At the r²SCAN level, Fe at the Σ3 (111)[1-10] symmetric tilt grain boundary in fcc Cu (substituting for Cu on the boundary plane, one solute atom per 0.66 nm²) (remark: this method missed its lab check) shows an energy of the segregated solute minus that of the solute on a substitutional site in bulk Cu of 0.04 eV.